Simulation summary

| formula | symmetry | case | theory | remark | formation energy from the elements [eV/atom] |
|---|---|---|---|---|---|
| Rb2HfF4Br2 | C2/m | - | PET-MAD-S 1.6+D3(BJ) (machine-learned potential) | - | -3.2 |
| La₂CoNiCu₂Si₄ | P2₁/m, #11 | superlattice, 2/2 stacking | PET-OMat-S (machine-learned potential) | - | -0.7 |
| MgZnC | R-3m | 2 + 2 superlattice | DFT (PBEsol) | - | 0.4 |
| MnCoFe₂ | P4/mmm, #123 | superlattice, 2/2 stacking | DFT (PBEsol) | - | 0.0 |
| HfFeAg₄ | F4̄3m, #216 | - | AM05 | doubtful: it includes the strain energy of another functional's geometry | 0.4 |
| TaPd5 | C2/m | - | DFT (r2SCAN) | - | -0.4 |
| TiCo₂CuAl₂ | Amm2, #38 | - | DFT (r2SCAN) | - | -0.4 |
| ZnSnGePBi | P1 | - | BLYP | doubtful: it includes the strain energy of another functional's geometry | 0.1 |